Relaxed structures from a DFT study of an adlayer of C2H5 on Al/Cu-terminated θ-CuAl2(101)

They can include metastable forms and reference structures, such as a clean host or a free molecule. Learned potentials proposed many of the starting structures, and made any amorphous part.

A slab (Al48C10Cu24H25), relaxed in rev-vdW-DF2 with the first 30 atoms held:
107
Lattice="12.0884 0 0 -3.0221 11.6434 0 0 0 25" pbc="T T F"
Al 3.979 2.763 6
Al 10.023 2.763 6
Al 0.957 6.644 6
Al 7.001 6.644 6
Al -2.065 10.525 6
Al 3.979 10.525 6
Cu 0 1.254 6.348
Cu 6.044 1.254 6.348
Cu 3.022 5.135 6.348
Cu 9.066 5.135 6.348
Cu 0 9.016 6.348
Cu 6.044 9.016 6.348
Al 0.957 3.626 6.696
Al 7.001 3.626 6.696
Al 3.979 7.507 6.696
Al 10.023 7.507 6.696
Al 0.957 11.388 6.696
Al 7.001 11.388 6.696
Al 2.065 1.235 7.896
Al 8.11 1.235 7.896
Al -0.957 5.116 7.896
Al 5.088 5.116 7.896
Al 2.065 8.997 7.896
Al 8.11 8.997 7.896
Cu 3.022 3.607 8.244
Cu 9.066 3.607 8.244
Cu 0 7.488 8.244
Cu 6.044 7.488 8.244
Cu 3.022 11.369 8.244
Cu 9.066 11.369 8.244
Al 5.053 2.076 8.617
Al 11.094 2.076 8.605
Al 1.995 5.941 8.573
Al 8.094 5.955 8.606
Al -0.993 9.836 8.614
Al 5.039 9.825 8.606
Al 0.958 3.597 9.711
Al 7.002 3.593 9.74
Al 3.983 7.416 9.684
Al 10.033 7.477 9.709
Al 0.98 11.342 9.7
Al 7.008 11.342 9.689
Cu 5.994 5.909 10.109
Cu 8.982 2.042 10.162
Cu 2.943 2.055 10.169
Cu -0.092 5.934 10.165
Cu 2.95 9.788 10.181
Cu 8.991 9.805 10.177
Al 0.928 0.462 10.489
Al 6.961 0.472 10.492
Al 3.968 4.362 10.473
Al 9.954 4.367 10.476
Al 0.941 8.215 10.514
Al 6.992 8.209 10.468
Al 11.04 1.947 11.572
Al 5.003 1.985 11.612
Al 2.002 5.805 11.551
Al -1.02 9.702 11.598
Al 5.007 9.695 11.577
Al 7.953 5.819 11.7
Cu 3.022 0.348 11.893
Cu 9.049 0.345 11.909
Cu -0.036 4.238 11.917
Cu 3.062 8.057 11.918
Cu 9.053 8.107 11.945
Cu 5.989 4.285 11.981
Al 1.589 2.475 12.318
Al 7.646 2.539 12.314
Al -1.487 6.311 12.311
Al 4.68 6.329 12.347
Al 7.604 10.211 12.312
Al 1.646 10.263 12.34
H -0.266 4.74 14.146
C -0.842 5.69 14.131
C 8.223 2.076 14.19
H 8.721 8.699 14.226
C 8.178 9.664 14.175
C 2.282 10.033 14.239
H 8.736 1.097 14.258
C 2.027 2.219 14.272
H 0.896 7.026 14.264
H 3.239 10.587 14.28
H -2.133 10.946 14.3
H 2.519 1.248 14.449
H 8.998 2.829 14.432
H 3.856 3.434 14.359
H 2.542 8.977 14.43
H 2.381 4.339 14.724
H 10.316 5.465 14.684
H 7.228 9.492 14.711
H 1.045 2.158 14.774
C -0.027 6.792 14.822
C 9.011 10.766 14.842
H 11.491 0.082 14.868
H 6.284 1.386 14.944
C 2.872 3.36 14.851
H -0.601 7.73 14.898
C 7.056 2.134 15.184
H 6.564 3.119 15.168
H 1.114 11.626 15.182
H 0.335 10.038 15.254
C 1.308 10.549 15.305
H 0.273 6.502 15.843
H 3.055 3.22 15.93
H 9.276 10.506 15.881
H 7.391 1.94 16.217
H 1.705 10.401 16.323

A slab (Al48C10Cu24H25), relaxed in rev-vdW-DF2 with the first 30 atoms held:
107
Lattice="12.0884 0 0 -3.0221 11.6434 0 0 0 25" pbc="T T F"
Al 3.979 2.763 6
Al 10.023 2.763 6
Al 0.957 6.644 6
Al 7.001 6.644 6
Al -2.065 10.525 6
Al 3.979 10.525 6
Cu 0 1.254 6.348
Cu 6.044 1.254 6.348
Cu 3.022 5.135 6.348
Cu 9.066 5.135 6.348
Cu 0 9.016 6.348
Cu 6.044 9.016 6.348
Al 0.957 3.626 6.696
Al 7.001 3.626 6.696
Al 3.979 7.507 6.696
Al 10.023 7.507 6.696
Al 0.957 11.388 6.696
Al 7.001 11.388 6.696
Al 2.065 1.235 7.896
Al 8.11 1.235 7.896
Al -0.957 5.116 7.896
Al 5.088 5.116 7.896
Al 2.065 8.997 7.896
Al 8.11 8.997 7.896
Cu 3.022 3.607 8.244
Cu 9.066 3.607 8.244
Cu 0 7.488 8.244
Cu 6.044 7.488 8.244
Cu 3.022 11.369 8.244
Cu 9.066 11.369 8.244
Al 5.051 2.079 8.606
Al 11.086 2.069 8.6
Al 2.001 5.943 8.578
Al 8.097 5.96 8.61
Al -0.992 9.839 8.607
Al 5.035 9.819 8.609
Al 0.958 3.591 9.678
Al 7.006 3.589 9.745
Al 3.986 7.415 9.693
Al 10.037 7.474 9.73
Al 0.978 11.345 9.717
Al 6.998 11.345 9.684
Cu 5.995 5.907 10.109
Cu 8.987 2.04 10.171
Cu 2.943 2.056 10.162
Cu -0.084 5.922 10.173
Cu 2.944 9.786 10.189
Cu 8.977 9.808 10.162
Al 0.929 0.47 10.474
Al 6.978 0.459 10.493
Al 3.964 4.367 10.472
Al 9.971 4.351 10.489
Al 0.949 8.19 10.505
Al 6.976 8.216 10.46
Al -1.032 9.706 11.544
Al 11.046 1.933 11.587
Al 5.019 1.992 11.563
Al 1.996 5.785 11.595
Al 4.997 9.694 11.596
Al 7.965 5.817 11.677
Cu 9.062 0.344 11.93
Cu 3.024 0.355 11.906
Cu -0.01 4.213 11.906
Cu 3.061 8.054 11.931
Cu 9.033 8.116 11.944
Cu 5.998 4.287 11.983
Al 1.59 2.467 12.315
Al 7.624 2.512 12.324
Al -1.474 6.315 12.315
Al 1.574 10.177 12.335
Al 7.597 10.2 12.303
Al 4.672 6.316 12.353
H 8.764 8.528 14.108
C 8.219 9.499 14.105
H 2.781 0.99 14.214
C 2.195 1.931 14.171
C 8.223 2.038 14.195
H 10.089 3.189 14.235
C -0.906 5.967 14.223
H 0.89 7.222 14.226
H 8.7 1.041 14.265
H 3.923 3.284 14.316
H -0.375 5.005 14.341
C 2.01 9.949 14.292
H -2.088 10.761 14.311
H 3.855 11.127 14.328
H 2.498 8.978 14.479
H 7.274 9.283 14.636
H 5.42 0.429 14.678
H 1.258 1.714 14.714
H -0.581 8.078 14.718
H 7.282 1.959 14.766
C 2.983 3.061 14.848
C 9.143 3.102 14.796
H 8.669 4.096 14.785
H 10.238 5.862 14.784
C -0.055 7.111 14.781
H 1.034 9.913 14.806
C 9.058 10.549 14.844
C 2.875 11.09 14.831
H 2.404 3.999 14.875
H 8.52 11.507 14.934
H 9.406 2.87 15.843
H 0.208 6.945 15.84
H 3.247 2.803 15.888
H 9.324 10.219 15.862
H 3.068 10.981 15.912

A slab (Al48C10Cu24H25), relaxed in rev-vdW-DF2 with the first 30 atoms held:
107
Lattice="12.0884 0 0 -3.0221 11.6434 0 0 0 25" pbc="T T F"
Al 3.979 2.763 6
Al 10.023 2.763 6
Al 0.957 6.644 6
Al 7.001 6.644 6
Al -2.065 10.525 6
Al 3.979 10.525 6
Cu 0 1.254 6.348
Cu 6.044 1.254 6.348
Cu 3.022 5.135 6.348
Cu 9.066 5.135 6.348
Cu 0 9.016 6.348
Cu 6.044 9.016 6.348
Al 0.957 3.626 6.696
Al 7.001 3.626 6.696
Al 3.979 7.507 6.696
Al 10.023 7.507 6.696
Al 0.957 11.388 6.696
Al 7.001 11.388 6.696
Al 2.065 1.235 7.896
Al 8.11 1.235 7.896
Al -0.957 5.116 7.896
Al 5.088 5.116 7.896
Al 2.065 8.997 7.896
Al 8.11 8.997 7.896
Cu 3.022 3.607 8.244
Cu 9.066 3.607 8.244
Cu 0 7.488 8.244
Cu 6.044 7.488 8.244
Cu 3.022 11.369 8.244
Cu 9.066 11.369 8.244
Al 5.061 2.082 8.607
Al 11.079 2.055 8.608
Al 2.019 5.95 8.597
Al 8.071 5.959 8.604
Al -0.967 9.844 8.613
Al 5.024 9.825 8.578
Al 0.953 3.583 9.674
Al 7.021 3.591 9.743
Al 3.979 7.472 9.671
Al 10.027 7.471 9.745
Al 7.009 11.296 9.694
Al 0.979 11.354 9.735
Cu 9.019 9.791 10.108
Cu 2.939 2.046 10.155
Cu 8.992 2.026 10.188
Cu -0.081 5.925 10.17
Cu 5.964 5.939 10.161
Cu 2.944 9.798 10.179
Al 7.002 0.424 10.505
Al 0.931 0.461 10.465
Al 9.997 4.342 10.496
Al 3.952 4.353 10.462
Al 0.91 8.231 10.495
Al 6.983 8.252 10.471
Al 5.024 1.955 11.528
Al 11.053 1.938 11.599
Al 1.972 5.807 11.592
Al 8.046 5.884 11.553
Al 5.017 9.662 11.61
Al -1.1 9.705 11.679
Cu 9.112 0.293 11.931
Cu 2.99 0.359 11.936
Cu -0.01 4.226 11.919
Cu 6.038 4.253 11.938
Cu 3.019 8.086 11.913
Cu 9.02 8.172 11.979
Al 7.63 2.422 12.328
Al 1.596 2.487 12.29
Al 4.591 6.328 12.306
Al -1.435 6.401 12.327
Al 1.554 10.198 12.319
Al 7.686 10.187 12.358
H 2.918 0.928 14.077
C 2.215 1.791 14.091
H 5.802 4.635 14.079
C 5.216 5.583 14.092
C -0.854 6.003 14.22
H 0.998 7.176 14.231
C 2.104 9.933 14.245
H 3.923 11.154 14.203
C 8.089 2.234 14.285
H 9.931 3.416 14.261
H -0.364 5.016 14.321
H 6.94 6.92 14.361
H 2.617 8.967 14.398
H 8.578 1.264 14.48
H 2.827 2.626 14.486
H 0.446 0.617 14.625
H 8.482 4.362 14.64
H 4.276 5.313 14.605
H 5.488 0.411 14.656
H -0.436 8.088 14.734
H 7.123 2.208 14.818
C 8.965 3.382 14.79
H 10.291 5.935 14.787
C 0.049 7.1 14.787
H 1.156 9.869 14.806
C 2.974 11.081 14.759
C 6.004 6.645 14.875
C 1.034 1.463 15.015
H 5.422 7.573 14.991
H 0.345 2.317 15.112
H 0.305 6.913 15.844
H 3.231 10.954 15.825
H 9.187 3.284 15.867
H 6.274 6.29 15.883
H 1.373 1.19 16.029

A slab (Al48C12Cu24H30), relaxed in rev-vdW-DF2 with the first 30 atoms held:
114
Lattice="12.0884 0 0 -3.0221 11.6434 0 0 0 25" pbc="T T F"
Al 3.979 2.763 6
Al 10.023 2.763 6
Al 0.957 6.644 6
Al 7.001 6.644 6
Al -2.065 10.525 6
Al 3.979 10.525 6
Cu 0 1.254 6.348
Cu 6.044 1.254 6.348
Cu 3.022 5.135 6.348
Cu 9.066 5.135 6.348
Cu 0 9.016 6.348
Cu 6.044 9.016 6.348
Al 0.957 3.626 6.696
Al 7.001 3.626 6.696
Al 3.979 7.507 6.696
Al 10.023 7.507 6.696
Al 0.957 11.388 6.696
Al 7.001 11.388 6.696
Al 2.065 1.235 7.896
Al 8.11 1.235 7.896
Al -0.957 5.116 7.896
Al 5.088 5.116 7.896
Al 2.065 8.997 7.896
Al 8.11 8.997 7.896
Cu 3.022 3.607 8.244
Cu 9.066 3.607 8.244
Cu 0 7.488 8.244
Cu 6.044 7.488 8.244
Cu 3.022 11.369 8.244
Cu 9.066 11.369 8.244
Al 5.042 2.075 8.6
Al 11.083 2.067 8.602
Al 2.016 5.948 8.602
Al 8.064 5.955 8.599
Al -1.002 9.837 8.6
Al 5.038 9.83 8.602
Al 0.96 3.585 9.678
Al 7.009 3.586 9.703
Al 3.982 7.466 9.678
Al 10.031 7.467 9.701
Al 0.965 11.348 9.701
Al 7.004 11.347 9.678
Cu 2.929 2.046 10.161
Cu 8.978 2.039 10.172
Cu -0.088 5.92 10.172
Cu 5.951 5.927 10.161
Cu 2.934 9.801 10.172
Cu 8.973 9.809 10.161
Al 6.974 0.45 10.481
Al 0.914 0.47 10.471
Al 9.997 4.331 10.481
Al 3.937 4.351 10.471
Al 0.93 8.212 10.482
Al 6.958 8.232 10.471
Al 5 1.944 11.554
Al 11.026 1.921 11.611
Al 1.961 5.803 11.611
Al 8.023 5.825 11.552
Al -1.045 9.706 11.554
Al 4.982 9.683 11.612
Cu 3.003 0.347 11.907
Cu 9.053 0.324 11.903
Cu -0.013 4.206 11.904
Cu 6.026 4.229 11.909
Cu 3.009 8.087 11.904
Cu 9.048 8.109 11.906
Al 1.562 2.445 12.316
Al 7.613 2.442 12.322
Al -1.453 6.324 12.321
Al 4.585 6.328 12.315
Al 1.568 10.205 12.322
Al 7.606 10.207 12.316
H 2.704 0.923 14.213
C 2.184 1.901 14.166
H 4.001 3.124 14.243
H 9.952 3.377 14.245
H 5.733 4.795 14.203
C 5.215 5.774 14.161
H 7.035 6.992 14.239
H 0.889 7.257 14.243
H 8.746 8.687 14.215
C 8.227 9.665 14.168
H -2.044 10.886 14.246
H 3.906 11.141 14.246
C 8.134 2.154 14.253
C -0.928 6.033 14.251
C 2.089 9.918 14.253
H 8.647 1.188 14.404
H -0.415 5.066 14.401
H 2.601 8.951 14.405
H 5.464 0.394 14.681
H 1.248 1.76 14.732
H 8.488 4.274 14.682
H 4.28 5.632 14.729
H -0.575 8.152 14.683
H 7.289 9.525 14.733
H 11.615 0.079 14.823
H 7.179 2.085 14.802
C 3.062 2.982 14.803
C 8.995 3.3 14.788
H 2.55 3.959 14.823
H 10.206 5.963 14.801
C 6.097 6.85 14.801
C -0.067 7.178 14.787
H 5.587 7.827 14.827
H 1.133 9.849 14.801
C 9.104 10.746 14.805
C 2.949 11.064 14.788
H 3.335 2.729 15.842
H 6.373 6.59 15.837
H -2.713 10.493 15.844
H 9.237 3.168 15.856
H 0.176 7.044 15.855
H 3.19 10.932 15.857

A slab (Al48C12Cu24H30), relaxed in rev-vdW-DF2 with the first 30 atoms held:
114
Lattice="12.0884 0 0 -3.0221 11.6434 0 0 0 25" pbc="T T F"
Al 3.979 2.763 6
Al 10.023 2.763 6
Al 0.957 6.644 6
Al 7.001 6.644 6
Al -2.065 10.525 6
Al 3.979 10.525 6
Cu 0 1.254 6.348
Cu 6.044 1.254 6.348
Cu 3.022 5.135 6.348
Cu 9.066 5.135 6.348
Cu 0 9.016 6.348
Cu 6.044 9.016 6.348
Al 0.957 3.626 6.696
Al 7.001 3.626 6.696
Al 3.979 7.507 6.696
Al 10.023 7.507 6.696
Al 0.957 11.388 6.696
Al 7.001 11.388 6.696
Al 2.065 1.235 7.896
Al 8.11 1.235 7.896
Al -0.957 5.116 7.896
Al 5.088 5.116 7.896
Al 2.065 8.997 7.896
Al 8.11 8.997 7.896
Cu 3.022 3.607 8.244
Cu 9.066 3.607 8.244
Cu 0 7.488 8.244
Cu 6.044 7.488 8.244
Cu 3.022 11.369 8.244
Cu 9.066 11.369 8.244
Al 5.048 2.078 8.606
Al 11.091 2.069 8.602
Al 2.013 5.945 8.604
Al 8.062 5.956 8.591
Al -0.997 9.841 8.599
Al 5.037 9.829 8.599
Al 0.96 3.587 9.682
Al 7.012 3.586 9.723
Al 3.974 7.47 9.673
Al 10.03 7.466 9.702
Al 7.008 11.339 9.668
Al 0.967 11.352 9.715
Cu 2.932 2.048 10.16
Cu 8.988 2.035 10.165
Cu -0.091 5.92 10.179
Cu 5.943 5.934 10.152
Cu 2.937 9.802 10.175
Cu 8.984 9.805 10.158
Al 0.92 0.469 10.468
Al 6.973 0.455 10.498
Al 10.005 4.322 10.473
Al 3.921 4.359 10.471
Al 0.935 8.209 10.488
Al 6.96 8.24 10.469
Al 5.024 1.96 11.544
Al 8.026 5.842 11.507
Al 11.022 1.908 11.625
Al 1.953 5.805 11.63
Al -1.034 9.71 11.554
Al 4.983 9.682 11.622
Cu 9.045 0.319 11.883
Cu 3.009 0.36 11.919
Cu -0.018 4.201 11.918
Cu 6.011 4.24 11.903
Cu 3.012 8.087 11.912
Cu 9.058 8.116 11.917
Al 1.56 2.444 12.309
Al 7.711 2.506 12.339
Al -1.479 6.298 12.324
Al 4.585 6.333 12.307
Al 1.58 10.212 12.326
Al 7.615 10.224 12.305
C 2.202 1.828 14.132
H 5.769 4.695 14.114
C 5.256 5.681 14.107
C 8.232 9.612 14.138
H 2.723 0.848 14.156
H 4.018 3.047 14.249
C -1.016 5.866 14.244
H 7.085 6.883 14.222
H 8.708 8.61 14.163
C 8.065 2.673 14.322
C 2.084 9.976 14.269
H -1.986 10.746 14.255
H 3.849 11.283 14.262
H -0.494 4.897 14.351
H 0.784 7.112 14.387
H 2.635 9.033 14.434
H 10.214 2.297 14.515
H 8.137 3.764 14.491
H 5.364 0.471 14.688
H 1.268 1.664 14.696
H 4.328 5.514 14.681
H 7.29 9.492 14.701
H 9.207 0.869 14.815
H 7.122 2.355 14.802
C 3.08 2.887 14.805
H 10.098 5.743 14.751
C 6.153 6.72 14.788
H -0.707 7.958 14.832
H 1.127 9.873 14.81
C 9.156 10.632 14.809
C 2.893 11.166 14.801
H 2.568 3.862 14.858
C -0.19 6.986 14.89
H 5.651 7.698 14.866
H 8.691 11.628 14.86
C 9.261 1.96 14.957
H 3.355 2.598 15.834
H 6.439 6.408 15.807
H -2.672 10.332 15.839
H 3.134 11.049 15.872
H 9.32 2.155 16.042
H 0.016 6.782 15.954

A slab (Al48C12Cu24H30), relaxed in rev-vdW-DF2 with the first 30 atoms held:
114
Lattice="12.0884 0 0 -3.0221 11.6434 0 0 0 25" pbc="T T F"
Al 3.979 2.763 6
Al 10.023 2.763 6
Al 0.957 6.644 6
Al 7.001 6.644 6
Al -2.065 10.525 6
Al 3.979 10.525 6
Cu 0 1.254 6.348
Cu 6.044 1.254 6.348
Cu 3.022 5.135 6.348
Cu 9.066 5.135 6.348
Cu 0 9.016 6.348
Cu 6.044 9.016 6.348
Al 0.957 3.626 6.696
Al 7.001 3.626 6.696
Al 3.979 7.507 6.696
Al 10.023 7.507 6.696
Al 0.957 11.388 6.696
Al 7.001 11.388 6.696
Al 2.065 1.235 7.896
Al 8.11 1.235 7.896
Al -0.957 5.116 7.896
Al 5.088 5.116 7.896
Al 2.065 8.997 7.896
Al 8.11 8.997 7.896
Cu 3.022 3.607 8.244
Cu 9.066 3.607 8.244
Cu 0 7.488 8.244
Cu 6.044 7.488 8.244
Cu 3.022 11.369 8.244
Cu 9.066 11.369 8.244
Al 5.038 2.067 8.602
Al 11.087 2.075 8.599
Al 8.06 5.948 8.602
Al 2.021 5.956 8.599
Al -1.006 9.829 8.602
Al 5.043 9.838 8.599
Al 0.964 3.586 9.706
Al 7.003 3.585 9.676
Al 3.987 7.467 9.706
Al 10.025 7.466 9.676
Al 0.959 11.347 9.676
Al 7.009 11.349 9.707
Cu 2.934 2.038 10.173
Cu 8.974 2.046 10.159
Cu -0.093 5.927 10.159
Cu 5.956 5.919 10.173
Cu 2.929 9.808 10.159
Cu 8.978 9.8 10.173
Al 0.933 0.446 10.482
Al 6.958 0.471 10.469
Al 3.955 4.327 10.482
Al 9.98 4.352 10.47
Al 0.914 8.233 10.47
Al 6.977 8.208 10.482
Al 11.048 1.946 11.546
Al 1.981 5.827 11.546
Al 5.003 9.708 11.546
Al 4.981 1.918 11.616
Al 8.003 5.799 11.617
Al -1.063 9.681 11.616
Cu 3.01 0.322 11.906
Cu 9.048 0.351 11.913
Cu -0.018 4.232 11.912
Cu 6.032 4.204 11.906
Cu 3.003 8.113 11.912
Cu 9.054 8.085 11.906
Al 1.569 2.441 12.321
Al 7.606 2.445 12.312
Al -1.46 6.326 12.312
Al 4.591 6.322 12.321
Al 1.561 10.207 12.312
Al 7.613 10.203 12.321
C 8.244 1.854 14.144
C -0.825 5.737 14.146
C 2.197 9.619 14.147
H 8.764 0.874 14.174
H 10.063 3.071 14.243
H -0.305 4.758 14.177
H 0.993 6.956 14.246
H 2.717 8.64 14.178
H 4.014 10.838 14.246
C 2.079 2.159 14.256
H 3.901 3.376 14.255
C 5.1 6.042 14.257
H 6.922 7.258 14.255
C 8.122 9.923 14.257
H -2.143 11.138 14.255
H 2.588 1.192 14.412
H 5.608 5.074 14.413
H 8.63 8.955 14.413
H 11.504 0.399 14.68
H 7.31 1.699 14.71
H 2.438 4.279 14.681
H 10.328 5.583 14.711
H 5.458 8.162 14.68
H 1.262 9.464 14.712
H 5.586 0.019 14.845
H 1.121 2.095 14.8
C 9.125 2.919 14.803
C 2.941 3.304 14.792
H 8.615 3.896 14.844
H 4.142 5.978 14.8
C 0.055 6.804 14.805
C 5.961 7.187 14.792
H -0.456 7.78 14.845
H 7.164 9.86 14.801
C 3.076 10.686 14.805
C 8.985 11.067 14.792
H 9.401 2.643 15.835
H 0.329 6.529 15.837
H 3.35 10.412 15.838
H 3.176 3.174 15.863
H 6.196 7.057 15.863
H 9.22 10.937 15.863

A slab (Al48C12Cu24H30), relaxed in rev-vdW-DF2 with the first 30 atoms held:
114
Lattice="12.0884 0 0 -3.0221 11.6434 0 0 0 25" pbc="T T F"
Al 3.979 2.763 6
Al 10.023 2.763 6
Al 0.957 6.644 6
Al 7.001 6.644 6
Al -2.065 10.525 6
Al 3.979 10.525 6
Cu 0 1.254 6.348
Cu 6.044 1.254 6.348
Cu 3.022 5.135 6.348
Cu 9.066 5.135 6.348
Cu 0 9.016 6.348
Cu 6.044 9.016 6.348
Al 0.957 3.626 6.696
Al 7.001 3.626 6.696
Al 3.979 7.507 6.696
Al 10.023 7.507 6.696
Al 0.957 11.388 6.696
Al 7.001 11.388 6.696
Al 2.065 1.235 7.896
Al 8.11 1.235 7.896
Al -0.957 5.116 7.896
Al 5.088 5.116 7.896
Al 2.065 8.997 7.896
Al 8.11 8.997 7.896
Cu 3.022 3.607 8.244
Cu 9.066 3.607 8.244
Cu 0 7.488 8.244
Cu 6.044 7.488 8.244
Cu 3.022 11.369 8.244
Cu 9.066 11.369 8.244
Al 5.035 2.064 8.604
Al 11.084 2.075 8.59
Al 8.06 5.947 8.6
Al 2.025 5.96 8.599
Al -0.997 9.831 8.603
Al 5.048 9.841 8.605
Al 0.964 3.584 9.701
Al 6.997 3.589 9.674
Al 3.989 7.471 9.713
Al 10.03 7.458 9.668
Al 0.961 11.35 9.683
Al 7.013 11.348 9.722
Cu 2.932 2.039 10.179
Cu 8.965 2.053 10.152
Cu -0.081 5.924 10.158
Cu 5.96 5.921 10.175
Cu 2.932 9.811 10.16
Cu 8.989 9.797 10.165
Al 0.94 0.441 10.473
Al 6.942 0.479 10.471
Al 3.957 4.328 10.488
Al 9.982 4.36 10.469
Al 0.92 8.232 10.469
Al 6.973 8.217 10.498
Al 11.049 1.961 11.504
Al 5.024 9.722 11.543
Al 4.975 1.925 11.631
Al 1.988 5.829 11.554
Al 8.006 5.802 11.623
Al -1.066 9.67 11.627
Cu 3.004 0.32 11.918
Cu 9.034 0.359 11.901
Cu -0.007 4.235 11.914
Cu 6.034 4.207 11.912
Cu 3.01 8.122 11.917
Cu 9.045 8.082 11.883
Al 1.543 2.416 12.324
Al 7.609 2.454 12.307
Al -1.45 6.345 12.306
Al 4.602 6.331 12.325
Al 1.561 10.207 12.309
Al 7.711 10.268 12.338
H 8.802 0.827 14.117
C 8.29 1.813 14.108
C -0.828 5.749 14.143
C 2.212 9.605 14.134
C 2.002 1.982 14.245
H 10.119 3.016 14.202
H -0.352 4.747 14.172
H 1.045 6.883 14.239
H 2.732 8.624 14.161
H 4.03 10.822 14.23
C 5.107 6.092 14.268
H 6.871 7.401 14.263
C 8.064 10.441 14.321
H 2.527 1.014 14.351
H 3.795 3.236 14.397
H 5.659 5.15 14.431
H -1.873 10.08 14.512
H 8.128 11.532 14.489
H 7.366 1.65 14.689
H 1.026 1.853 14.747
H 10.321 5.636 14.711
H 5.364 8.23 14.69
H 1.281 9.447 14.705
H 5.607 0.001 14.842
C 9.191 2.857 14.775
H 2.298 4.073 14.84
H 4.15 5.988 14.809
C 0.101 6.774 14.8
C 5.915 7.282 14.802
H -0.363 7.771 14.845
H 9.219 8.645 14.815
H 7.123 10.116 14.802
C 3.095 10.668 14.794
C 2.82 3.104 14.896
H 8.689 3.835 14.852
C 9.265 9.737 14.956
H 9.485 2.551 15.794
H 0.367 6.483 15.831
H 3.377 10.387 15.823
H 6.156 7.163 15.872
H 3.024 2.898 15.96
H 9.324 9.933 16.041

A slab (Al48C14Cu24H35), relaxed in rev-vdW-DF2 with the first 30 atoms held:
121
Lattice="12.0884 0 0 -3.0221 11.6434 0 0 0 25" pbc="T T F"
Al 3.979 2.763 6
Al 10.023 2.763 6
Al 0.957 6.644 6
Al 7.001 6.644 6
Al -2.065 10.525 6
Al 3.979 10.525 6
Cu 0 1.254 6.348
Cu 6.044 1.254 6.348
Cu 3.022 5.135 6.348
Cu 9.066 5.135 6.348
Cu 0 9.016 6.348
Cu 6.044 9.016 6.348
Al 0.957 3.626 6.696
Al 7.001 3.626 6.696
Al 3.979 7.507 6.696
Al 10.023 7.507 6.696
Al 0.957 11.388 6.696
Al 7.001 11.388 6.696
Al 2.065 1.235 7.896
Al 8.11 1.235 7.896
Al -0.957 5.116 7.896
Al 5.088 5.116 7.896
Al 2.065 8.997 7.896
Al 8.11 8.997 7.896
Cu 3.022 3.607 8.244
Cu 9.066 3.607 8.244
Cu 0 7.488 8.244
Cu 6.044 7.488 8.244
Cu 3.022 11.369 8.244
Cu 9.066 11.369 8.244
Al 5.044 2.074 8.595
Al 11.086 2.065 8.602
Al 2.038 5.961 8.622
Al 8.061 5.96 8.599
Al -1.005 9.842 8.577
Al 5.026 9.825 8.579
Al 6.987 11.339 9.635
Al 0.949 3.591 9.661
Al 7.018 3.567 9.695
Al 4.019 7.493 9.727
Al 10.014 7.475 9.711
Al 0.997 11.317 9.693
Cu 2.923 2.053 10.143
Cu 5.956 5.93 10.148
Cu 8.945 9.798 10.129
Cu 8.985 2.027 10.162
Cu -0.11 5.916 10.166
Cu 3.003 9.783 10.252
Al 3.925 4.341 10.448
Al 7.013 0.375 10.545
Al 0.871 0.492 10.471
Al 9.964 4.329 10.474
Al 0.901 8.199 10.477
Al 6.791 8.325 10.559
Al 5.02 1.931 11.505
Al 8.001 5.858 11.528
Al -1.063 9.723 11.456
Al 11.024 1.917 11.645
Al 1.919 5.748 11.624
Cu 2.975 0.341 11.811
Cu 9.075 0.335 11.884
Cu -0.058 4.186 11.88
Cu 6.009 4.2 11.854
Cu 2.912 8.012 11.9
Cu 9.007 8.132 11.913
Al 4.899 9.715 12.15
Al 1.631 2.527 12.315
Al 7.669 2.456 12.33
Al -1.489 6.321 12.301
Al 4.551 6.27 12.281
Al 1.537 10.18 12.316
Al 7.674 10.293 12.279
H 8.989 8.631 13.979
C 8.425 9.592 14.036
H 5.587 4.657 14.108
C 5.134 5.67 14.125
H -1.897 10.893 14.107
C 2.302 2.218 14.192
H 3.265 2.762 14.239
H -0.666 4.767 14.22
C -1.007 5.819 14.196
C 4.76 9.3 14.15
H 2.558 1.156 14.349
C 7.948 2.585 14.328
H 5.531 8.529 14.327
C 1.414 10.228 14.334
H 10.078 3.082 14.421
H 5.954 6.343 14.433
H 3.804 8.815 14.406
H -0.119 6.415 14.463
H 7.574 3.587 14.598
H -0.182 8.746 14.557
H 7.544 9.344 14.65
H 0.788 11.102 14.581
H 9.731 1.366 14.679
H 2.412 10.442 14.741
C 9.312 10.637 14.724
H 7.239 1.867 14.777
H 3.139 5.062 14.81
H 1.448 8.079 14.757
C 9.36 2.383 14.88
H 9.031 5.492 14.919
H 5.997 10.94 14.905
H 4.276 11.308 14.898
H 8.764 11.575 14.901
C 0.822 8.963 14.959
C 3.982 5.688 15.141
C 5.002 10.499 15.072
H 1.141 3.775 15.207
C 9.952 6.02 15.215
H 0.38 2.178 15.251
C 1.35 2.697 15.295
H 3.593 6.707 15.283
H 9.692 7.084 15.323
H -2.399 10.281 15.698
H 9.4 2.546 15.971
H 4.303 5.311 16.127
H 0.72 9.057 16.055
H 4.936 10.222 16.139
H 10.237 5.647 16.213
H 1.772 2.522 16.299
